DFT results

Q: What does r²SCAN give for YAuF6 (C2/c)?
A: The formation energy per atom is -2.77 eV/atom.

Task: estimate the r²SCAN result for tetragonal Hf$_{10}$MnSb$_{5}$ (I422).
Answer: formation energy per atom -0.52 eV/atom